DFT results

Calculations on YTiNi [P4/nmm] with r2SCAN yield a bare conduction-electron plasma energy E_p of 3.34 eV, a lowest of the three principal unscreened plasma energies of 3.03 eV, a lowest-energy plasmon of 14.05 eV, a percentage of solar radiation absorbed by an opaque slab of 48 %, a visible transmittance T_vis at a film thickness of 10 nm of 26 % and a spectral width of the hyperbolic regime of 0.00 eV.